Calculated properties

| formula | system | functional | remark | result |
|---|---|---|---|---|
| 2-atom Pd cluster on clean Si(100), p(2×2) asymmetric-dimer reconstruction | most stable configuration found, no reaction with the surface | rev-vdW-DF2 | the same calculation in r2SCAN+rVV10 missed its lab check; an atom lies within the surface | E_f/atom, referenced to the bulk metal 0.10 eV; average energy per atom needed to remove all atoms of the cluster from the surface to vacuum as free atoms 3.93 eV |
| supported Zn6 cluster on low-cristobalite SiO2(101) covered with OSiMe3 at 2.4 groups/nm² and OH at 2.4 groups/nm² | most stable configuration found, no reaction with the surface | r²SCAN+rVV10 | this method missed its lab check; may include a change of the surface itself; an atom lies within the surface | E_f/atom, referenced to the bulk metal 1.20 eV; average energy per atom needed to remove all atoms of the cluster from the surface to vacuum as free atoms 0.49 eV; reaction energy for dissociation into adsorbed fragments of 4 and 2 atoms 0.66 eV; reaction energy for dissociation into adsorbed fragments of 3 and 3 atoms 0.96 eV |
| Nb_5/TiN(111)-Ti (clean surface, Ti-terminated) | most stable configuration found, no reaction with the surface | r²SCAN+rVV10 | this method missed its lab check; the slab's magnetism may be an artefact | E_f/atom, referenced to the bulk metal 0.75 eV; average energy per atom needed to remove all atoms of the cluster from the surface to vacuum as free atoms 6.01 eV; reaction energy for dissociation into adsorbed fragments of 3 and 2 atoms 0.99 eV |
| 6-atom iridium nucleus on the clean monoclinic ZrO2(-111) surface | most stable configuration found, no reaction with the surface | r²SCAN+rVV10 | this method missed its lab check; the program warned about an electronic state | E_f/atom, referenced to the bulk metal 2.44 eV; average energy per atom needed to remove all atoms of the cluster from the surface to vacuum as free atoms 5.13 eV |
| a 5-atom Mo cluster on bare monoclinic WO3(001) | lowest form found, unreacted with the surface | r²SCAN+rVV10 | this method missed its lab check | E_f/atom, referenced to the bulk metal 1.73 eV; average energy per atom needed to remove all atoms of the cluster from the surface to vacuum as free atoms 4.26 eV |
| Ta_3 cluster on the hydroxylated (-111) surface of monoclinic HfO2 with 2.3 nm⁻² terminal OH and 2.3 nm⁻² bridging OH | best structure found, including reacted configurations | r²SCAN+rVV10 | this method missed its lab check; it reacts with the surface, and a lower structure may well be missing | E_f/atom, referenced to the bulk metal 2.03 eV; average energy per atom needed to remove all atoms of the cluster from the surface to vacuum as free atoms 6.28 eV |
| 4-atom Nb cluster on clean Ge(100), p(2×2) asymmetric-dimer reconstruction | most stable configuration found, no reaction with the surface | PBEsol | the same calculation in r2SCAN+rVV10 missed its lab check; an atom lies within the surface; the flat form isn't level | E_f/atom, referenced to the bulk metal 0.80 eV |